Calculated properties

antipolar orthorhombic (Pbca) ZrO2 with N on 3.12% of the anion sites and H on 3.12% of the anion sites, stress-free, Zr32O60N2H2 cell by r2SCAN+rVV10 → effective coordination of H atoms 2.9, mean bond length of hydrogen atoms 2.212 Å
yttrium and hydrogen co-doped monoclinic ZrO2 (P21/c) with cation-site and anion-site dopant fractions of 3.12% and 1.56% respectively, fully relaxed Zr31YO63H supercell, one special quasi-random structure by r2SCAN+rVV10 → effective coordination of H atoms 2.9, mean bond length of hydrogen atoms 2.139 Å